Simulation summary

Task: estimate the LC-ωPBE result for Na2Pb2S3 (space group C2/m) (remark: without LO-TO splitting).
Answer: highest Γ-point phonon frequency 283 1/cm